{"formula": "VPdAu", "sg": "Pmmm", "case": "+1% uniaxial strain along [001]", "xc": "SCAN", "density of states within about 0.2 eV of the Fermi energy [states/eV per atom]": 0.689}
{"formula": "ordered Ba0.75Sr0.25Po", "sg": "Pm-3m", "xc": "PET-MAD-S 1.6 (machine-learned potential)", "formation energy per atom [eV per atom]": -1.86}
{"formula": "Al2BN2P", "sg": "P3m1", "xc": "r2SCAN meta-GGA", "formation energy per atom [eV per atom]": -0.85}
{"formula": "Hg3BeSeTe3", "sg": "Amm2", "case": "at 3 GPa", "xc": "B3PW91", "theoretical band-gap energy [eV]": 1.00}
{"formula": "HgIn4Te3", "sg": "Pmmm", "xc": "OFR2", "remark": "doubtful: it includes the strain energy of another functional's geometry", "energy relative to the ordered P2/c structure [meV per atom]": 19.87}
{"formula": "Zn3Se2Te", "sg": "I-4m2", "case": "+1% uniaxial strain along [100]", "xc": "Stillinger-Weber (force field)", "E_strain [meV per atom]": 0.764, "axial stress under uniaxial loading (tensile positive) [GPa]": 0.944}
{"formula": "FeNb8", "sg": "Fmmm", "case": "at 2 GPa", "xc": "HSE06 hybrid DFT", "density of states within about 0.2 eV of the Fermi energy [states/eV per atom]": 0.773}
{"formula": "Mg6SeS2Te3", "sg": "P31m", "case": "+1% biaxial strain in the (0001) plane", "xc": "HSE06 hybrid DFT", "theoretical band-gap energy [eV]": 2.49}
{"formula": "NiWP", "sg": "P-62m", "xc": "DFT (PBEsol)", "density of states within about 0.2 eV of the Fermi energy [states/eV per atom]": 0.689}
{"formula": "CuNi4La2Si3", "sg": "P-4m2", "xc": "r2SCAN meta-GGA", "average volume per atom [Å³ per atom]": 16.1}
{"formula": "Cd3MgS2Te2", "sg": "R3m", "xc": "r2SCAN meta-GGA", "average volume per atom [Å³ per atom]": 29.6}
{"formula": "Ag3Au4Pd", "sg": "I4/mmm", "case": "-1.2% biaxial strain in the (001) plane", "xc": "EAM (force field)", "average volume per atom [Å³ per atom]": 16.4}
{"formula": "Cd2SrAs2", "sg": "P-3m1", "case": "-0.8% uniaxial strain along [0001]", "xc": "r2SCAN meta-GGA", "lowest ω_opt(Γ) (< 0 if imaginary) [cm-1]": 62.10}
{"formula": "ZnSnTe2", "sg": "P63mc", "xc": "r2SCAN+rVV10", "mass density [g/cm3]": 5.502, "mean nearest-neighbor separation [Å]": 2.702, "unit-cell parameter a [Å]": 4.254, "c-axis lattice parameter [Å]": 16.92, "mean distance between the tellurium site and the 3 closest atoms [Å]": 2.751}
{"formula": "Mn2CaCs2Te4", "sg": "C2/m", "case": "+2.4% biaxial strain in the (010) plane", "xc": "DFT (PBEsol)", "magnetization M [μB/atom]": 0.00}
{"formula": "NaScSe2", "sg": "P63/mmc", "xc": "TM", "average volume per atom [Å³ per atom]": 22.8}